At the vdW-DF3-opt1 level, As substituting for Te (site 7 of 7) in MgHg6Te7 (Cm) (1 in 21) shows a substitution energy of 0.82 eV.

According to LDA, S substituting for O (site 5 of 5) in NaTePO5 (P-1) (1 in 20) (remark: doubtful: it includes the strain energy of another functional's geometry) has a substitution energy of 3.93 eV.